Sr2MgH6 [P-3m1] by HSE06 -> energy of formation -0.5 eV/atom
In₅Ga₃Te₄Se₄ [Cm], ultrathin sheet, thickness 1 layer by HSE06+D3(BJ) (remark: doubtful: it includes the strain energy of another functional's geometry) -> energy of formation -0.3 eV/atom
GaAl4N5 [I-4] by PBEsol+D3(BJ) (remark: doubtful: it includes the strain energy of another functional's geometry) -> energy of formation -1.3 eV/atom
In₂Al₅GaTe₂Se₂S₄ [Cm] by PET-OMAD-S+D3(BJ) (machine-learned potential) -> energy of formation -0.5 eV/atom
layered LiMoO₂ [R3̄m] by SOGGA (remark: doubtful: it includes the strain energy of another functional's geometry) -> energy of formation -1.9 eV/atom
MgCdZn₂TeSe₃ [Pm] by PET-OMat-S+D3(BJ) (machine-learned potential) -> energy of formation -0.6 eV/atom
CsTlTeSe₂ [C2/m] by MACE-MPA-0+D3(BJ) (machine-learned potential) -> energy of formation -0.5 eV/atom
Mg₄Hf₃ZrCu₃AgIn₄ [R3m] by r2SCAN -> energy of formation -0.1 eV/atom
Cd₅S₂SeTe₂ [Cm] by r2SCAN -> energy of formation -0.7 eV/atom
barium iridium platinum oxide BaIrPtO₆ [P312] by HSE06 -> energy of formation -1.1 eV/atom
hafnium zinc oxide Hf₃ZnO [Cmcm] by r2SCAN+D3(BJ)-ATM -> energy of formation -1.2 eV/atom
ordered LuSe₀.₇₅S₀.₂₅ [Pm3̄m] by LDA (remark: doubtful: it includes the strain energy of another functional's geometry) -> energy of formation -1.7 eV/atom
La-Ni-Pt-Ga compound LaNi₂Pt₂Ga₆ [Amm2] by LDA (remark: doubtful: it includes the strain energy of another functional's geometry) -> energy of formation -0.7 eV/atom
Ba-Mg-In-Ga compound BaMgIn₂Ga₂ [P3̄m1] by r2SCAN -> energy of formation -0.4 eV/atom
scandium titanium nitride Sc₄TiN₅ [I4/mmm] by PBEsol -> energy of formation -2.0 eV/atom
lanthanum tantalum nitride La₃Ta₂N₆ [I4/mmm] by r2SCAN -> energy of formation -1.6 eV/atom